1. 2 added H at a regular Ge-Ge bond near the nitridated GeO<sub>2</sub>/Ge(001) interface, 1.1 Å deep in Ge, measured from interface 2: HISS (remark: one site in one model; the passivant doesn't stay bonded at the defect; its depth differs with its charge; the same calculation in HSE06 missed its lab check) E(+2/0) − E<sub>V</sub>, with E<sub>V</sub> of Ge 0.32 eV